Calculations on the Ni-Au-Al compound Ni2AuAl4 in R-3m, no. 166 with EAM (force field) (remark: without LO-TO splitting) yield a maximum zone-center phonon frequency (no LO-TO splitting) of 256 cm⁻¹.

Calculations on Tl3PoF in Pm-3m, no. 221 with PET-MAD-S 1.6 (machine-learned potential) (remark: without LO-TO splitting) yield a maximum zone-center phonon frequency (no LO-TO splitting) of 93 cm⁻¹.

With SevenNet-l3i5 (machine-learned potential), we obtain for cadmium hexafluorozirconate in P-31c, no. 163 (remark: without LO-TO splitting) a maximum zone-center phonon frequency (no LO-TO splitting) of 601 cm⁻¹.

Calculations on calcium yttrium selenide (Ca2YSe3) in P-3m1, no. 164 with HSE06 hybrid DFT (remark: without LO-TO splitting) yield a maximum zone-center phonon frequency (no LO-TO splitting) of 245 cm⁻¹.

With CHGNet 0.3.0 (machine-learned potential), we obtain for Ba3RuSb2O6 in P-3m1, no. 164 (remark: without LO-TO splitting) a maximum zone-center phonon frequency (no LO-TO splitting) of 409 cm⁻¹.

With PET-MAD-S 1.6 (machine-learned potential), we obtain for the Nb-Al-In compound Nb6AlIn in Pm-3, no. 200 (remark: without LO-TO splitting) a maximum zone-center phonon frequency (no LO-TO splitting) of 276 cm⁻¹.

With MACE-MPA-0 (machine-learned potential), we obtain for the Fe-Al-Pt compound Fe9Al2Pt in P-3m1, no. 164 (remark: without LO-TO splitting) a maximum zone-center phonon frequency (no LO-TO splitting) of 319 cm⁻¹.

Calculations on the Ag-Cu compound Ag5Cu3 in I4mm, no. 107 with PET-OMAD-S (machine-learned potential) (remark: without LO-TO splitting) yield a maximum zone-center phonon frequency (no LO-TO splitting) of 215 cm⁻¹.